Within r2SCAN ΔSCF on r2SCAN+rVV10 geometries, a C atom (in CH3; bonded to 3 H, and to Al of the surface) of reacted SiHMe3 (split into C2H7Si (on Al and O) and CH3 (on Al)) on pristine (0001) facet of α-phase Al₂O₃ (at a coverage of 0.73/nm²) (remark: its lab check passed, but had no case like this; other products may be lower) is found to have an EB(C 1s) (adsorbate-free surface E_vac = 0, calibrated to one experimental line) of 288.12 eV.
Off-center Nb_Co in cobalt disilicide (Fm3̄m) was studied in r2SCAN + defect scattering theory (remark: not checked against measurements), where its Δρ0/c in the dilute limit equals 19.3 μΩ cm per at.%.
Within PBE0-D3(BJ)//ωB97X-D3(BJ), the gas-phase dissociative electron attachment e⁻ + SiMe3(StBu) → SiMe2(StBu) + CH3⁻ (remark: not checked against measurements) is found to have an Eth (thermochemical, 0 K) of 3.72 eV.
The band of the Si-O stretch of OH bonded to Si (mixed with the motion of the slab's own bonds; bend of OH bonded to Si; the higher in wavenumber of 2 such; one mode per cell) on Si0.5Ge0.5(100), with OH on each dimer's Si and H on its Ge, on alternate sides of the row (1.2 nm² cell) was studied in r2SCAN+rVV10 (remark: one random arrangement of the alloy), where its ⟨d⟩ of the stretching bonds equals 1.659 Å, its interatomic force constant along the bond axis, from the Cartesian Hessian equals 24.5 eV/Å² and its relative contribution of the named vibration to the band equals 36 %.
Within HSE06-D3(BJ)//r2SCAN+rVV10, the reaction GeH4(g) + Cl* → H* + GeH3Cl(g) (exchange with a surface group; the two bonds swap partners) at a surface Ge atom on Ge(111):Cl (A = 1.25 nm² per surface cell) (remark: not checked against measurements) is found to have a binding energy before reaction (negative if bound) of -0.19 eV, a reaction energy with both reactants and products at infinite separation of 0.03 eV, a pre-desorption reaction energy, from separated reactants to adsorbed products of -0.32 eV and a desorption energy of the gaseous product of 0.35 eV.
Within r2SCAN+rVV10//rev-vdW-DF2, the decomposition of an adsorbed C6 chain to adsorbed CCCC and adsorbed C2 on the (0001) surface of ruthenium (chain-C6: a chain of bare carbon atoms) (remark: the same calculation in rev-vdW-DF2 missed its lab check) is found to have a forward activation barrier from the adsorbed reactant of 1.38 eV.
a free-standing (011) film of 8 cation layers cut from polar orthorhombic (Pca21) Hf0.5Zr0.5O2 (polar axis c, Hf and Zr in alternate planes, with 2 × (O replaced by 2 F) on each face per 37 Å² cell) was studied in LDA on r2SCAN+rVV10 geometries (remark: not checked against measurements), where its bulk energy of the parent phase with respect to monoclinic P21/c bulk equals 43.3 meV per cation and its ΔE_vac (P+ surface minus P− surface) equals -1.48 eV.
Within r2SCAN+rVV10, wurtzite AlN with Mg on 25% of the cation sites and Ta on 12.5% of the cation sites ((0001) film at -2% biaxial strain, one quasi-random Al30Mg12Ta6N48 cell) (remark: not checked against measurements) is found to have a lattice constant a of 3.153 Å and a lattice parameter c of 5.140 Å.
Within DD-PBE0, hydrogen interstitial (H_i) in amorphous In-Ga oxide with In:Ga = 1:2 (180-atom cell, configuration 7) (remark: a learned potential made the glass; the activation energy is too high, to judge by measurements) is found to have an activation energy for long-range migration out of the deepest trap site, charge +1 of 1.35 eV.
Within DFT (r2SCAN), an O atom (bonded to 1 In and 2 Ga; 3.18 Å from the defect) at an O vacancy (charge 0; the missing O was bonded to 3 Ga; nearest metals Ga at 1.6 Å, Ga at 1.7 Å, Ga at 2.4 Å, Ga at 2.8 Å and Ga at 3.2 Å) in amorphous In-Ga-Zn-O (In:Ga:Zn = 1:4:1) (remark: such values missed their lab check; a learned potential made the glass) is found to have a C_Q(¹⁷O) of 5.48 MHz and a quadrupolar asymmetry parameter ηQ of 0.46.
the reaction AlCpCl2* → AlCpCl* + Cl* on Al-terminated Al3Ti(110) was studied in RPBE//rev-vdW-DF2, where its forward activation barrier from the adsorbed reactant equals 0.13 eV and its ETS relative to the gas-phase reactant equals -0.77 eV.
SH adsorbed on α-cristobalite SiO2(101) with 4.9 single silanols per nm² (coverage 0.61 per nm², intact) was studied in ωB97M-V//r2SCAN+rVV10 (remark: the same calculation in r2SCAN+rVV10 missed its lab check), where its adsorption energy, negative when adsorption is favourable equals -0.26 eV.
Within scalar-relativistic r2SCAN, an isolated Ne⁰–I⁰ atom pair (state: lowest found, ratio: interaction energy / unscreened nuclear repulsion energy) (remark: not checked against measurements) is found to have a screening function of the repulsive pair potential at 3 Å of 8.14e-06.
Within DFT (LDA), HfO₂ in the polar orthorhombic Pca2_1 structure with Y replacing 3.12% and Gd replacing 3.12% of the cations, charge-balanced by vacancies on 1.56% of the O sites (no applied stress, one quasirandom Hf₃₀YGdO₆₃ supercell, single-domain homogeneous reversal, Pbcm-mediated, O crossing from one side of the cation planes to the other) (remark: not checked against measurements) is found to have a switching barrier Eb of 159.8 meV per formula unit, a ΔE between final and initial polarization states, E_final − E_initial, with dopants kept on their original sites of 2.8 meV per formula unit and a spontaneous polarization Ps (half the switched charge along c) of 66.8 μC cm⁻².
Al at an interstitial site (Alᵢ) in zinc-blende indium(III) phosphide (q = +3, without phonon-carrier scattering) was studied in PBEsol (partly with r2SCAN force constants) + T-matrix and Boltzmann transport (remark: the same calculation in r2SCAN missed its lab check on dopants that give free carriers; the defect's scattering is probably a little low), where its defect density required to reduce the lattice thermal conductivity by 10% at 300 K equals 2.5e+18 cm⁻³ and its defect density required to reduce the lattice thermal conductivity by 50% at 300 K equals 4.4e+19 cm⁻³.
L12 Al₃Sc Σ5 (310)[001] STGB containing P substituted for Al (1.89 solute atoms/nm²) was studied in DFT (r2SCAN), where its smallest distance between an phosphorus atom and any aluminum atom equals 2.38 Å, its smallest distance between an phosphorus atom and any scandium atom equals 2.67 Å and its grain boundary expansion relative to the clean boundary, measured along the boundary normal equals 0.06 Å.
W cluster with 2 atoms on H-covered Si(111), at one H per top Si atom (lowest-energy configuration found, surface reaction allowed) was studied in rev-vdW-DF2 (remark: the same calculation in r2SCAN+rVV10 missed its lab check; it reacts with the surface, and a lower structure may well be missing), where its Eb = [n E_adatom/slab − E_cluster/slab − (n − 1) E_slab]/n equals 0.14 eV, its formation energy per atom relative to the bulk metal equals 3.31 eV and its average energy per atom needed to remove all atoms of the cluster from the surface to vacuum as free atoms equals 5.42 eV.
hexagonal ZnO (P63mc) with Be substituting for 2.78% of the Zn atoms (1.2×10²¹ cm⁻³) (periodic dopants in the neutral charge state, lattice vectors of the r2SCAN-relaxed undoped host, spin-orbit effects omitted) was studied in DFT (r2SCAN) (remark: not checked against measurements), where its host-band free-carrier count per dopant equals 0.00.
Within DFT (r2SCAN), Na on C's site in C (Fd-3m) (charge +1, 2 unpaired electrons) (remark: rough, as its spin state depends on the k-points) is found to have a minimum principal value of the onsite force-constant tensor Φii of the sodium atom of 16.1 eV/Å², a Na self-force constant in the principal direction of intermediate stiffness of 17.5 eV/Å² and an on-site IFC of Na (stiffest axis) of 17.5 eV/Å².
the reaction MoH2Cp2* → MoH2(Cp)* + (Cp)* on Si-terminated hexagonal MoSi2(10-11) was studied in r2SCAN+rVV10//rev-vdW-DF2 (remark: this method puts whole depositions too far uphill), where its ΔE of reaction with adsorbates at infinite separation equals -1.82 eV.
Within scalar-relativistic Hartree-Fock, an isolated V⁰–Ru⁰ atom pair (lowest state found, referenced to the free atoms) (remark: not checked against measurements) is found to have an E_int at R = 0.6 Å of 959.6 eV, an E_int at R = 0.7 Å of 531.9 eV, an E_int at R = 0.8 Å of 297.6 eV, an E_int at R = 0.9 Å of 172.3 eV, an E_int at R = 1 Å of 102.7 eV and an E_int at R = 1.1 Å of 62.21 eV.
A Zn atom (neighbours O at 1.96, 1.99, 2.08 and 2.32 Å; nearest metal Ga at 2.78 Å; 1.64 Å from the defect) at an O vacancy (charge +1; the missing O was bonded to 2 Ga and 1 Zn; nearest metals Zn at 1.6 Å, Ga at 1.7 Å, Ga at 2.7 Å, Ga at 3.2 Å and Ga at 3.5 Å) in amorphous oxide of Ga and Zn in the atomic ratio 2:1 was studied in HSE06 on r2SCAN geometries (remark: a learned potential made the glass; this form is never the stable one in HSE06), where its Ns↑ − Ns↓ in the atom's PAW sphere equals 0.032 electrons, its α minus β p-electron population in the atom's PAW sphere equals 0.040 electrons and its net spin of d character in the atom's projector augmented-wave sphere equals 0.010 electrons.
Within ωB97M-V/SMD//B3LYP-D4, the aqueous cleavage of the Si-O bond of Si(C2H5)(OH)2-OSiH3 (a cluster model of a low-k film or a silane's monolayer) by HF2⁻ (1 M etchant, 3 more waters treated explicitly, associative channel) (remark: this method missed its lab check; a lower path may exist) is found to have an effective activation Gibbs energy at 25 °C (maximum rise above the lowest preceding minimum, reactants included) of 61.1 kJ/mol, a lg(k/s⁻¹) per bond from Eyring theory at 25 °C and c(etchant) = 1 mol/L of 2.1 and a log10 k_Eyring (second order, per bond, k in L mol⁻¹ s⁻¹, dilute limit, 25 °C) of 2.1.
Within DD-RSH-CAM, a P dopant on a N site (PN) in ordered Sc₀.₁₂₅Al₀.₈₇₅N (Cm) (ordered alloy, Wyckoff position 2a, coordinated by 4 Al at an average distance of 1.94 Å) is found to have a double donor level (2+/+) above Ev of 1.26 eV, a double donor level (2+/+) below Ec of 4.75 eV, a donor level (+/0) above Ev of 1.59 eV and a donor level (+/0) below Ec of 4.42 eV.